Relaxed structures from a DFT study of In on Hf's site near the interface of amorphous HfO2 on amorphous In3GaZn2O8

They can include metastable forms and reference structures, such as a clean host or a free molecule. Learned potentials proposed many of the starting structures, and made any amorphous part.

A periodic cell (Ga10Hf39In31O160Zn20, net moment 1 μB), relaxed in r2SCAN:
260
Lattice="11 0 0 0 11 0 0 0 26.6804" pbc="T T T"
O 4.338 5.749 0.329
In 1.716 9.256 0.26
O 5.061 0.016 0.511
Ga 0.829 4.092 0.743
O 3.464 8.266 0.727
In 9.616 1.843 0.95
O 10.5 5.403 0.912
Zn 5.065 1.883 1.078
O 0.393 7.794 1.129
O 6.997 5.304 1.428
Zn 6.895 7.392 1.421
O 7.406 9.664 1.48
O 8.842 7.346 1.584
In 9.602 9.395 1.791
O 0.577 2.619 1.914
O 0.69 10.222 1.898
In 1.875 0.961 1.972
O 1.934 5.06 1.981
In 4.86 9.509 1.952
In 3.65 6.513 2.112
Zn 7.211 0.427 2.274
In 8.876 5.266 2.339
O 3.564 2.166 2.409
Ga 0.723 6.461 2.406
O 9.225 0.412 2.476
O 6.417 2.279 2.511
Zn 5.918 4.123 2.455
O 9.135 3.201 2.761
O 5.379 7.613 2.761
O 3.122 10.417 2.923
Zn 3.018 3.804 3.285
O 2.105 7.346 3.296
O 4.593 5.023 3.466
O 5.777 10.714 3.536
O 10.499 5.921 3.667
In 1.528 9.258 3.694
Zn 4.237 0.865 3.819
O 10.255 9.089 3.885
Zn 7.743 2.44 3.967
In 10.989 3.384 3.98
O 7.881 5.617 4.239
O 0.684 1.275 4.257
In 9.938 0.128 4.507
In 5.768 6.577 4.66
In 9.234 7.375 4.67
O 1.852 3.944 4.784
O 7.999 0.693 4.939
O 7.28 8.095 4.87
In 6.635 9.945 5.311
O 3.49 1.349 5.476
O 9.784 3.649 5.637
O 7.044 3.097 5.681
O 3.833 6.91 5.661
O 1.847 9.314 5.75
Ga 8.081 4.651 5.857
In 1.534 1.149 6.22
In 2.61 5.262 6.208
O 4.741 9.709 6.318
O 6.313 5.515 6.368
O 10.652 0.034 6.51
Ga 3.351 8.468 6.506
O 9.901 7.928 6.553
Ga 4.253 0.414 6.881
Zn 5.494 3.591 6.869
In 7.626 1.424 6.954
Zn 0.319 9.167 6.968
O 7.458 10.348 7.198
O 5.563 1.567 7.406
O 8.819 5.307 7.45
O 3.822 4.236 7.5
O 1.014 5.521 7.464
In 10.577 3.969 7.659
O 2.736 0.296 7.891
O 0.852 2.247 7.915
Ga 9.152 7.043 7.941
O 9.075 2.317 8.081
Zn 6.362 6.063 8.178
O 2.845 8.082 8.242
In 10.313 0.57 8.553
O 6.335 4.076 8.802
O 7.543 7.549 8.753
O 0.505 9.758 8.848
Zn 1.485 6.707 8.962
In 7.034 9.666 9.089
Zn 2.143 1.924 9.335
O 10.429 7.008 9.28
Zn 5.417 1.286 9.406
In 2.655 9.777 9.508
In 4.316 4.458 9.554
O 4.983 10.353 9.602
O 7.286 1.171 9.697
O 9.063 10.014 9.719
In 8.014 3.339 9.751
O 10.043 4.226 9.792
O 5.276 6.433 9.828
O 3.997 2.432 9.868
O 2.652 5.63 10.237
Ga 10.524 8.784 10.235
O 10.428 1.194 10.51
O 2.332 0.438 10.723
O 1.372 8.023 10.68
Ga 9.808 5.886 10.777
In 7.014 7.055 11.007
In 3.756 7.182 11.119
In 8.524 0.531 11.248
O 1.666 2.933 11.192
O 8.007 5.24 11.174
O 6.697 9.106 11.193
O 9.173 7.638 11.314
In 10.607 3.029 11.586
O 3.572 9.147 11.615
Ga 5.177 10.114 11.58
Zn 0.76 0.364 11.788
O 8.491 2.662 11.759
In 3.59 1.906 11.905
O 4.08 4.061 12.086
In 2.046 4.761 12.118
O 10.813 9.674 12.056
O 5.467 0.889 12.231
O 10.896 5.217 12.163
O 5.405 6.757 12.544
In 1.347 8.328 12.764
Zn 8.028 4.176 12.9
O 10.84 1.493 13.131
In 9.141 8.744 13.091
O 8.188 10.709 13.103
O 2.592 6.584 13.172
Ga 4.996 5.096 13.27
O 2.665 0.953 13.549
O 5.255 9.858 13.681
O 6.399 4.09 13.843
O 10.723 7.467 13.837
O 1.239 3.867 13.965
Zn 5.879 8.034 14.004
O 7.726 7.659 14.064
Hf 6.336 0.475 14.257
O 9.274 4.472 14.338
Zn 3.424 10.307 14.345
Hf 10.98 5.551 14.384
Zn 9.713 0.607 14.521
Hf 1.263 1.937 14.633
O 2.211 8.778 14.652
O 4.281 5.314 14.981
O 5.128 1.938 15.101
Hf 3.118 7.003 15.338
O 0.446 0 15.387
O 8.044 0.542 15.407
O 10.35 2.377 15.54
Zn 8.26 6.738 15.618
O 4.869 8.007 15.672
Hf 5.766 3.924 15.817
O 1.495 5.896 15.828
O 2.394 2.343 16.244
O 9.995 6.031 16.206
O 5.827 10.784 16.186
O 3.083 10.716 16.273
In 9.159 3.91 16.438
O 6.832 5.531 16.398
O 7.33 2.818 16.495
Hf 1.334 9.74 16.7
Hf 4.298 1.199 16.871
O 7.617 7.991 17.054
Hf 5.785 8.961 17.214
Hf 7.759 0.959 17.347
O 2.456 7.87 17.263
O 4.536 3.44 17.356
O 10.778 8.317 17.382
O 0.168 4.14 17.586
Hf 0.614 6.422 17.631
O 9.466 10.701 17.661
Hf 2.035 3.354 17.915
O 8.583 4.718 18.247
O 5.898 1.288 18.337
O 9.242 2.071 18.262
Hf 9.022 8.839 18.347
Hf 7.035 6.051 18.366
O 5.266 7.429 18.438
O 4.458 9.947 18.526
O 7.2 10.058 18.538
O 1.278 10.679 18.478
O 3.341 1.879 18.69
O 2.181 5.236 18.72
O 0.887 2.156 19.121
Hf 10.466 0.59 19.239
O 5.921 4.844 19.346
Hf 5.207 3.019 19.449
Hf 10.036 3.714 19.395
Hf 3.577 8.192 19.388
O 10.666 5.915 19.492
O 8.31 7.23 19.507
O 1.476 7.766 19.76
O 9.992 9.514 20.012
Hf 5.883 10.735 20.049
Hf 2.479 0.702 20.111
O 6.809 2.465 20.498
Hf 1.512 5.814 20.632
O 4.499 1.07 20.748
O 9.802 1.979 20.704
O 8.713 4.524 20.733
O 3.611 6.62 20.669
O 2.701 9.742 20.758
O 5.063 9.066 20.911
O 0.613 0.214 21.017
O 0.47 4.024 21.02
O 4.255 3.711 21.14
Hf 9.281 6.373 21.132
Hf 0.684 9.102 21.207
O 7.309 10.687 21.407
O 2.277 1.954 21.732
O 0.084 7.004 21.886
Hf 7.489 3.499 21.987
Hf 0.289 2.183 22.076
O 8.019 7.633 22.103
Hf 4.385 5.513 22.209
O 6.4 5.216 22.378
O 2.245 5.651 22.532
Hf 3.891 9.15 22.599
Hf 4.136 2.171 22.656
Hf 8.191 9.546 22.675
O 1.949 8.58 22.835
O 10.207 9.419 22.807
O 4.176 0.049 23.122
O 8.845 5.383 23.086
O 6.181 2.378 23.251
O 8.894 2.625 23.277
O 4.794 7.382 23.279
O 4.026 4.075 23.625
O 0.585 0.694 23.727
O 0.426 3.277 23.815
Hf 7.25 6.6 23.802
Hf 1.34 6.876 23.824
O 7.259 8.664 24.274
O 8.604 10.936 24.263
Hf 9.713 4.223 24.544
O 3.205 1.857 24.565
Hf 7.512 1.721 24.678
Hf 10.498 10.266 24.697
O 6.122 0.205 24.921
O 10.922 5.922 24.91
O 3.736 9.212 24.865
O 5.75 5.802 25
O 2.793 6.316 25.054
O 0.57 8.515 25.245
Hf 4.116 0.135 25.262
Hf 1.162 1.912 25.264
O 8.039 3.521 25.496
O 8.394 6.278 25.497
Hf 3.856 4.322 25.596
Hf 4.478 7.39 25.591
Hf 7.268 9.907 26.081
O 10.836 0.584 26.208
O 10.592 3.137 26.2
O 9.276 9.163 26.223
O 5.291 3.152 26.347
O 2.163 3.521 26.285
Zn 6.753 4.699 26.303
Hf 10.02 7.125 26.355
O 2.375 0.32 26.508
O 7.915 0.976 26.646
O 6.029 8.302 26.567

A periodic cell (Ga10Hf39In31O160Zn20, charge -1), relaxed in r2SCAN:
260
Lattice="11 0 0 0 11 0 0 0 26.6804" pbc="T T T"
In 1.701 9.272 0.238
O 4.322 5.764 0.323
O 5.036 0.039 0.508
Ga 0.823 4.102 0.738
O 3.442 8.28 0.722
In 9.605 1.857 0.946
O 10.501 5.421 0.919
Zn 5.061 1.906 1.066
O 0.381 7.814 1.124
O 6.987 5.323 1.437
Zn 6.891 7.416 1.419
O 7.399 9.669 1.478
O 8.837 7.359 1.599
In 9.599 9.407 1.787
O 0.578 2.631 1.915
In 4.853 9.521 1.937
O 0.689 10.236 1.892
In 1.879 0.971 1.958
O 1.931 5.069 1.976
In 3.646 6.528 2.107
Zn 7.206 0.444 2.248
In 8.872 5.275 2.336
O 3.564 2.18 2.404
Ga 0.715 6.472 2.393
O 9.222 0.423 2.476
O 6.41 2.293 2.516
Zn 5.918 4.134 2.464
O 9.132 3.209 2.762
O 5.37 7.628 2.763
O 3.122 10.432 2.922
Zn 3.015 3.818 3.273
O 2.097 7.354 3.289
O 4.59 5.036 3.467
O 5.78 10.727 3.524
O 10.501 5.927 3.664
In 1.529 9.269 3.684
Zn 4.241 0.878 3.813
O 10.258 9.1 3.883
Zn 7.743 2.437 3.971
In 10.998 3.389 3.978
O 7.886 5.614 4.242
O 0.693 1.279 4.261
In 9.946 0.135 4.511
In 5.775 6.58 4.66
In 9.24 7.381 4.662
O 1.862 3.949 4.782
O 8.007 0.694 4.944
O 7.286 8.099 4.854
In 6.639 9.95 5.295
O 3.507 1.354 5.479
O 9.801 3.645 5.638
O 7.067 3.088 5.697
O 3.841 6.909 5.657
O 1.853 9.315 5.742
Ga 8.096 4.648 5.861
In 1.55 1.136 6.223
In 2.64 5.248 6.215
O 4.747 9.708 6.297
O 6.328 5.515 6.369
O 10.661 0.036 6.519
O 9.915 7.922 6.545
Ga 3.358 8.47 6.5
Ga 4.272 0.41 6.881
Zn 5.519 3.576 6.881
In 7.654 1.404 6.973
Zn 0.326 9.167 6.967
O 7.468 10.326 7.186
O 5.587 1.552 7.411
O 3.852 4.229 7.511
O 8.841 5.299 7.451
O 1.037 5.511 7.458
In 10.601 3.96 7.66
O 2.755 0.282 7.885
O 0.881 2.239 7.921
Ga 9.178 7.036 7.94
O 9.11 2.301 8.089
Zn 6.385 6.052 8.181
O 2.868 8.077 8.237
In 10.364 0.57 8.582
O 6.369 4.057 8.802
O 7.571 7.537 8.752
O 0.538 9.745 8.844
Zn 1.512 6.703 8.954
In 7.067 9.654 9.087
O 10.464 6.998 9.267
Zn 5.448 1.26 9.421
Zn 2.16 1.916 9.361
In 2.684 9.771 9.513
In 4.354 4.432 9.574
O 5.008 10.329 9.594
O 7.323 1.134 9.68
O 9.105 10 9.713
In 8.049 3.328 9.756
O 10.081 4.205 9.787
O 5.31 6.411 9.828
O 4.028 2.406 9.875
O 2.682 5.623 10.22
Ga 10.568 8.779 10.247
O 10.483 1.163 10.557
O 2.352 0.424 10.723
O 1.393 8.007 10.687
Ga 9.85 5.873 10.761
In 7.047 7.039 11.017
In 3.786 7.169 11.111
In 8.564 0.506 11.243
O 1.69 2.916 11.183
O 8.053 5.231 11.163
O 6.729 9.089 11.178
O 9.219 7.629 11.301
In 10.636 3.013 11.614
O 3.598 9.131 11.605
Ga 5.209 10.089 11.583
O 8.515 2.638 11.745
Zn 0.833 0.376 11.894
In 3.625 1.879 11.923
O 4.12 4.052 12.051
In 2.079 4.752 12.095
O 10.864 9.671 12.085
O 5.521 0.864 12.205
O 10.921 5.202 12.15
O 5.426 6.762 12.529
In 1.396 8.318 12.78
Zn 8.12 4.171 12.906
In 9.193 8.681 13.1
O 8.255 10.646 13.088
O 10.837 1.543 13.225
Ga 5.021 5.094 13.247
O 2.624 6.561 13.174
O 2.664 0.886 13.513
O 5.295 9.839 13.673
O 6.465 4.132 13.771
O 10.773 7.432 13.834
O 1.312 3.875 13.913
O 7.753 7.595 14.038
Zn 5.908 8.012 14.019
Hf 6.41 0.449 14.236
O 9.389 4.345 14.344
Hf 0.02 5.511 14.389
Zn 3.456 10.293 14.354
Zn 9.788 0.428 14.466
Hf 1.294 1.988 14.685
O 2.264 8.73 14.672
O 5.247 1.922 15.026
O 4.323 5.289 14.961
O 0.455 10.888 15.321
O 8.145 0.574 15.363
Hf 3.141 6.944 15.361
Zn 8.265 6.713 15.638
O 4.872 7.994 15.666
Hf 5.897 3.915 15.76
O 1.512 5.814 15.88
O 2.714 2.416 16.093
O 0.137 2.578 16.193
O 10.003 6.024 16.181
O 5.915 10.786 16.172
O 3.105 10.732 16.271
O 7.481 2.807 16.385
O 6.815 5.568 16.396
In 9.324 3.815 16.453
Hf 1.359 9.723 16.668
Hf 4.336 1.264 16.82
O 7.614 8.015 17.02
Hf 5.78 8.961 17.211
Hf 7.752 0.938 17.314
O 4.837 3.388 17.34
O 2.47 7.84 17.276
O 10.769 8.318 17.377
Hf 1.682 3.23 17.665
Hf 0.585 6.424 17.663
O 9.43 10.691 17.652
O 10.975 4.342 17.799
O 8.484 4.668 18.243
O 5.904 1.278 18.337
O 9.141 2.046 18.344
Hf 9.001 8.816 18.336
Hf 6.991 6.018 18.386
O 5.246 7.428 18.422
O 1.244 10.687 18.443
O 4.45 9.943 18.516
O 3.249 1.969 18.585
O 7.184 10.036 18.556
O 2.095 5.069 18.702
O 0.776 2.134 19.103
Hf 10.399 0.572 19.25
Hf 5.144 3.038 19.408
O 5.874 4.878 19.449
Hf 3.558 8.191 19.364
Hf 9.892 3.713 19.464
O 8.252 7.231 19.5
O 10.605 6.008 19.572
O 1.463 7.733 19.739
Hf 2.439 0.734 20.021
O 9.968 9.492 20.011
Hf 5.861 10.76 20.023
O 6.737 2.46 20.501
Hf 1.484 5.755 20.585
O 3.586 6.603 20.627
O 4.435 1.092 20.678
O 2.671 9.754 20.717
O 9.737 1.949 20.758
O 8.624 4.574 20.781
O 5.041 9.08 20.902
O 0.593 0.211 20.991
O 0.379 4.021 21.041
O 4.216 3.718 21.147
Hf 9.253 6.419 21.148
Hf 0.675 9.094 21.183
O 7.266 10.718 21.413
O 2.239 1.964 21.684
O 0.063 7.034 21.926
Hf 7.397 3.494 21.985
Hf 0.264 2.174 22.064
O 7.968 7.675 22.101
Hf 4.357 5.52 22.175
O 6.369 5.231 22.415
O 2.221 5.653 22.503
Hf 4.082 2.186 22.623
Hf 3.872 9.174 22.569
Hf 8.156 9.583 22.676
O 1.934 8.6 22.823
O 10.171 9.456 22.798
O 4.167 0.069 23.099
O 8.841 5.45 23.119
O 6.122 2.385 23.272
O 8.814 2.666 23.294
O 4.759 7.406 23.271
O 3.994 4.091 23.615
O 0.568 0.698 23.724
O 0.379 3.272 23.812
Hf 7.23 6.627 23.803
Hf 1.312 6.884 23.785
O 7.237 8.689 24.285
O 8.573 10.968 24.278
O 3.161 1.864 24.537
Hf 9.682 4.24 24.538
Hf 7.467 1.757 24.697
Hf 10.47 10.279 24.684
O 6.099 0.216 24.925
O 10.91 5.932 24.913
O 3.706 9.24 24.864
O 5.73 5.831 25.004
O 2.776 6.328 25.037
Hf 4.095 0.159 25.243
O 0.546 8.53 25.232
Hf 1.136 1.926 25.256
O 8.029 3.541 25.536
O 8.365 6.309 25.523
Hf 3.84 4.345 25.579
Hf 4.448 7.412 25.573
Hf 7.25 9.921 26.078
O 10.811 0.6 26.202
O 10.58 3.159 26.206
O 9.261 9.177 26.224
O 5.282 3.16 26.32
O 2.154 3.532 26.274
Zn 6.737 4.738 26.306
Hf 10.012 7.138 26.348
O 2.357 0.34 26.502
O 5.997 8.325 26.575
O 7.883 0.993 26.669

A periodic cell (Ga10Hf39In31O160Zn20, charge -1), relaxed in r2SCAN:
260
Lattice="11 0 0 0 11 0 0 0 26.6804" pbc="T T T"
O 4.347 5.747 0.326
In 1.723 9.257 0.254
O 5.054 0.026 0.517
Ga 0.841 4.092 0.745
O 3.471 8.268 0.726
In 9.622 1.847 0.95
O 10.51 5.405 0.917
Zn 5.061 1.892 1.081
O 0.401 7.796 1.127
O 7.003 5.312 1.43
Zn 6.902 7.401 1.421
O 7.411 9.662 1.476
O 8.85 7.349 1.583
In 9.607 9.399 1.789
O 0.584 2.623 1.919
O 0.695 10.224 1.895
In 1.88 0.963 1.973
O 1.941 5.063 1.982
In 4.862 9.516 1.951
In 3.655 6.516 2.105
Zn 7.214 0.435 2.253
In 8.882 5.273 2.342
O 3.566 2.171 2.417
Ga 0.728 6.464 2.405
O 9.228 0.417 2.478
O 6.423 2.289 2.508
Zn 5.924 4.132 2.458
O 9.139 3.207 2.763
O 5.382 7.619 2.759
O 3.124 10.421 2.927
Zn 3.024 3.81 3.295
O 2.111 7.351 3.292
O 4.596 5.032 3.467
O 5.782 10.725 3.529
O 10.503 5.934 3.667
In 1.527 9.261 3.692
Zn 4.237 0.865 3.829
O 10.254 9.097 3.883
Zn 7.742 2.445 3.972
In 10.992 3.388 3.987
O 7.882 5.63 4.239
O 0.684 1.282 4.261
In 9.936 0.134 4.515
In 5.764 6.592 4.664
In 9.232 7.384 4.672
O 1.853 3.963 4.787
O 7.999 0.705 4.947
O 7.277 8.112 4.864
In 6.632 9.961 5.313
O 3.491 1.359 5.482
O 9.785 3.667 5.637
O 7.041 3.109 5.682
O 3.83 6.929 5.662
O 1.836 9.32 5.746
Ga 8.078 4.662 5.861
In 1.532 1.157 6.229
In 2.605 5.281 6.221
O 4.733 9.727 6.31
O 6.31 5.53 6.37
O 10.646 0.048 6.515
Ga 3.344 8.487 6.51
O 9.893 7.946 6.552
Ga 4.251 0.427 6.9
Zn 5.491 3.605 6.884
In 7.617 1.438 6.97
Zn 0.315 9.18 6.978
O 7.446 10.363 7.201
O 5.555 1.587 7.416
O 8.817 5.327 7.446
O 3.819 4.26 7.508
O 1.004 5.55 7.465
In 10.575 3.991 7.668
O 2.72 0.3 7.884
O 0.852 2.27 7.911
Ga 9.137 7.066 7.943
O 9.075 2.339 8.076
Zn 6.35 6.076 8.185
O 2.827 8.106 8.24
In 10.307 0.587 8.564
O 7.528 7.57 8.743
O 6.328 4.09 8.8
O 0.489 9.772 8.85
Zn 1.468 6.737 8.975
In 7.019 9.691 9.098
O 10.408 7.033 9.283
Zn 5.413 1.319 9.436
Zn 2.119 1.951 9.357
In 2.633 9.796 9.518
In 4.305 4.472 9.573
O 4.964 10.388 9.584
O 7.287 1.202 9.694
O 9.049 10.038 9.726
In 8.017 3.368 9.751
O 10.046 4.248 9.792
O 5.268 6.44 9.834
O 3.978 2.45 9.878
O 2.641 5.663 10.23
Ga 10.508 8.811 10.258
O 10.429 1.219 10.512
O 2.307 0.462 10.721
O 1.339 8.042 10.691
Ga 9.801 5.916 10.779
In 7.011 7.077 11.012
O 8 5.266 11.142
In 3.762 7.193 11.14
O 1.653 2.974 11.185
O 6.637 9.103 11.162
In 8.534 0.574 11.259
O 9.161 7.67 11.337
In 10.602 3.045 11.605
O 3.545 9.165 11.59
Ga 5.147 10.14 11.573
O 8.485 2.704 11.762
Zn 0.775 0.4 11.857
In 3.555 1.929 11.932
O 4.062 4.095 12.067
In 2.025 4.803 12.113
O 10.805 9.706 12.062
O 5.43 0.905 12.216
O 10.878 5.254 12.165
O 5.416 6.77 12.552
In 1.361 8.374 12.778
Zn 8.031 4.23 12.892
O 8.062 10.701 13.04
O 10.811 1.512 13.14
In 9.142 8.807 13.118
O 2.614 6.617 13.152
Ga 4.985 5.106 13.266
O 2.586 0.986 13.544
O 5.209 9.87 13.675
O 6.385 4.078 13.802
O 10.738 7.529 13.856
O 1.219 3.947 13.957
Zn 5.886 8.066 14
O 7.733 7.713 14.084
Hf 6.355 0.442 14.237
Zn 3.376 10.387 14.342
O 9.167 4.716 14.352
Hf 10.966 5.62 14.396
Zn 9.784 0.713 14.701
Hf 1.169 2.053 14.696
O 2.259 8.774 14.668
O 4.287 5.305 14.98
O 5.147 1.923 15.078
O 8.072 0.447 15.4
Hf 3.153 7.007 15.35
O 0.485 10.908 15.358
Zn 8.268 6.659 15.565
O 10.45 2.374 15.651
O 4.909 7.994 15.681
Hf 5.806 3.9 15.787
O 1.515 5.926 15.834
O 2.455 2.378 16.235
O 5.85 10.777 16.189
O 10.036 6.047 16.255
O 3.111 10.725 16.295
O 7.383 2.782 16.425
In 9.238 3.861 16.389
O 6.829 5.519 16.389
Hf 1.355 9.743 16.68
Hf 4.328 1.21 16.853
O 7.649 7.96 17.049
Hf 5.826 8.947 17.215
Hf 7.781 0.939 17.335
O 2.526 7.851 17.301
O 4.62 3.423 17.355
O 10.825 8.315 17.394
O 0.192 4.157 17.629
Hf 0.637 6.416 17.642
O 9.497 10.687 17.653
Hf 2.035 3.338 17.919
O 8.6 4.674 18.207
O 5.928 1.28 18.336
O 9.196 2.034 18.343
Hf 7.071 6.023 18.348
Hf 9.052 8.819 18.324
O 5.297 7.414 18.438
O 4.492 9.924 18.541
O 7.232 10.044 18.536
O 1.294 10.677 18.487
O 3.358 1.884 18.689
O 2.218 5.211 18.739
O 0.885 2.142 19.126
Hf 10.47 0.572 19.248
Hf 3.585 8.168 19.339
Hf 5.231 3.014 19.438
Hf 10.034 3.691 19.389
O 5.956 4.838 19.366
O 10.677 5.906 19.508
O 8.337 7.211 19.496
O 1.48 7.744 19.756
O 10.004 9.495 20.012
Hf 5.913 10.73 20.044
Hf 2.497 0.677 20.088
O 6.816 2.451 20.515
Hf 1.525 5.797 20.63
O 4.517 1.056 20.743
O 9.824 1.964 20.741
O 8.716 4.518 20.724
O 3.626 6.629 20.672
O 2.728 9.716 20.743
O 5.113 9.075 20.936
O 0.639 0.195 21.02
O 0.482 4.015 21.027
O 4.268 3.705 21.134
Hf 9.298 6.363 21.12
Hf 0.704 9.088 21.194
O 7.351 10.698 21.399
O 2.302 1.94 21.716
O 0.096 6.996 21.898
Hf 7.503 3.492 21.988
Hf 0.323 2.177 22.07
O 8.035 7.627 22.099
Hf 4.399 5.505 22.192
O 6.413 5.21 22.382
O 2.262 5.644 22.533
Hf 4.149 2.162 22.642
Hf 3.913 9.143 22.578
Hf 8.208 9.541 22.664
O 1.964 8.574 22.83
O 10.22 9.418 22.808
O 4.187 0.042 23.121
O 8.856 5.372 23.087
O 6.189 2.376 23.262
O 8.889 2.624 23.3
O 4.806 7.375 23.285
O 4.039 4.071 23.618
O 0.606 0.686 23.732
O 0.431 3.269 23.819
Hf 7.261 6.596 23.794
Hf 1.35 6.873 23.812
O 7.272 8.659 24.27
O 8.608 10.931 24.268
Hf 9.72 4.22 24.547
O 3.213 1.855 24.56
Hf 7.517 1.724 24.686
Hf 10.507 10.265 24.69
O 6.129 0.199 24.927
O 10.934 5.919 24.91
O 3.741 9.209 24.867
O 5.764 5.799 25.002
O 2.802 6.311 25.053
O 0.578 8.514 25.243
Hf 4.122 0.132 25.256
Hf 1.171 1.91 25.266
O 8.056 3.515 25.523
O 8.406 6.276 25.494
Hf 3.866 4.321 25.586
Hf 4.486 7.387 25.58
Hf 7.281 9.899 26.071
O 10.837 0.587 26.207
O 10.607 3.14 26.206
O 9.288 9.16 26.224
O 5.301 3.152 26.344
O 2.178 3.519 26.288
Zn 6.763 4.7 26.306
Hf 10.032 7.124 26.351
O 2.378 0.321 26.506
O 6.035 8.302 26.562
O 7.919 0.97 26.657
